[SevenNet-0 (machine-learned potential)] CuSbTe2 (space group P-4m2): formation energy from the elements = -0.09 eV atom⁻¹
[DFT (LDA)] hexagonal V3Au2S6Te (space group No. 189): formation energy from the elements = -0.87 eV atom⁻¹
[GFN1-xTB (tight binding)] monoclinic ordered Ga0.75In0.25N (space group No. 8): V/N = 13.9 A^3/atom
[DFT-PBE] MgZn5O6 (space group P-4m2), +1.5% uniaxial strain along [100]: strain energy Es = 1.014 meV per atom, stress along the uniaxial loading direction (positive for tension) = 1.831 GPa
[HSE06@PBE] AgAlPt3O8 (space group R3m): calculated energy band gap = 2.72 eV
[DFT-PBE] hexagonal Sc2H3P3O9 (space group No. 176), +2.4% equibiaxial strain in (0001): softest optical mode frequency at q = 0 (negative if unstable) = 78.65 1/cm
[revPBE+D3(BJ)] orthorhombic SnGeO2S2 (space group No. 65), at p = 16 GPa (remark: doubtful): N(E) within ~0.2 eV of EF = 0.070 states/eV per atom
[mBJ] trigonal ordered Mg0.5Zn0.5O (space group No. 156), +3% biaxial strain in (0001), no Poisson relaxation: mh* (harmonic average over directions) = 1.564 m_e
[HSE03] orthorhombic FeSe (iron(II) selenide) (space group No. 67): net magnetic moment μ = 0.00 μ_B/atom
[DFT-PBEsol] SnSi2O6 (space group C222), on the lattice of GeSi2O6 (remark: doubtful): mh* (harmonic average over directions) = 2.113 m_e
[PET-OMat-S+D3(BJ) (machine-learned potential)] In2SeS (space group P63mc), at 4 GPa (remark: without LO-TO splitting): top zone-centre optical mode = 298 1/cm
[PET-MAD-S 1.6 (machine-learned potential)] tetragonal Zn2SnTe3 (space group No. 139): softest optical mode frequency at q = 0 (negative if unstable) = -68.24 1/cm